Computed values

DFT (PBEsol) gives BrCs2INa2S (I4mm, no. 107) an elastic constant C33 of 15.64 GPa, an elastic constant C44 of 2.76 GPa, a Poisson's ratio (Hill average) of 0.264, a longitudinal speed of sound in a polycrystal of 2.417 km/s, a transverse speed of sound in a polycrystal of 1.369 km/s and an elastic Debye temperature of 134.1 K.